First-principles data

We ran DFT (PBEsol) on the hafnium tantalum aluminum carbide HfTa2AlC4 (space group No. 2) and found that its electronic DOS in a window of about ±0.4 eV centered on the Fermi energy is 0.194 states/eV per atom.
When Au8In3Sn (space group R3m) is calculated with r2SCAN+SOC, the electronic DOS in a window of about ±0.4 eV centered on the Fermi energy is 0.365 states/eV per atom.
When TaTiCo2 intermetallic (space group No. 47) (P4/mmm order) is calculated with SOGGA, the electronic DOS in a window of about ±0.4 eV centered on the Fermi energy is 1.389 states/eV per atom and the relative energy vs. Pmmm ordering is 4.699 meV per atom.
We ran r2SCAN meta-GGA on the tantalum carbide Ta2C (space group No. 62) (on the lattice of Mo2C) and found that its electronic DOS in a window of about ±0.4 eV centered on the Fermi energy is 0.259 states/eV per atom.
We ran PBEsol+SOC on PtSi (space group Pmmn) and found that its electronic DOS in a window of about ±0.4 eV centered on the Fermi energy is 0.258 states/eV per atom.
When Mg3PdAu5Zn3 intermetallic (space group No. 44) (+1.5% uniaxial strain along [100]) is calculated with r2SCAN meta-GGA, the electronic DOS in a window of about ±0.4 eV centered on the Fermi energy is 0.251 states/eV per atom, the strain energy per atom is 0.896 meV per atom and the axial stress under uniaxial loading (tensile positive) is 0.929 GPa.
We ran TM on LaLuP2 (space group R-3m) and found that its electronic DOS in a window of about ±0.4 eV centered on the Fermi energy is 0.136 states/eV per atom.
When TaW3Se6Te2 (space group No. 187) is calculated with r2SCAN+D3(BJ)+SOC (remark: doubtful: the average over energy may be far from the value at the Fermi level itself, and can even change the other way), the electronic DOS in a window of about ±0.4 eV centered on the Fermi energy is 0.236 states/eV per atom.
We ran BEEF-vdW on IrIn2 intermetallic (space group No. 70) and found that its electronic DOS in a window of about ±0.4 eV centered on the Fermi energy is 0.528 states/eV per atom.
We ran MVS on the iron boride Fe3B (space group No. 121) (-3.6% biaxial strain in the (100) plane) and found that its electronic DOS in a window of about ±0.4 eV centered on the Fermi energy is 0.526 states/eV per atom, its spin polarization near the Fermi level is -34.07 % and its largest local spin magnetic moment μ_spin is 2.485 Bohr magnetons.
When the iridium cobalt palladium silicide Ir2CoPdSi2 (space group No. 156) is calculated with SOGGA, the electronic DOS in a window of about ±0.4 eV centered on the Fermi energy is 0.642 states/eV per atom, the spin polarization near the Fermi level is -24.35 % and the largest local spin magnetic moment μ_spin is 1.036 Bohr magnetons.
When the tantalum niobium molybdenum sulfide TaNb2MoS8 (space group No. 187) is calculated with HSE06+D3(BJ), the electronic DOS in a window of about ±0.4 eV centered on the Fermi energy is 0.425 states/eV per atom.